DFT results

According to r²SCAN+rVV10, RbTl2Br4 (rubidium thallium bromide) in P2/m has a formation energy of -1.05 eV/atom. According to r2SCAN, intermetallic FePd3Pt4 in C2/m has a formation energy of -0.15 eV/atom. At the r2SCAN level, AcAsAuH in P3m1 shows a formation energy of -0.90 eV/atom. According to r²SCAN+rVV10, ordered CsYTe1.5Se0.5 in P3m1 has a formation energy of -1.76 eV/atom.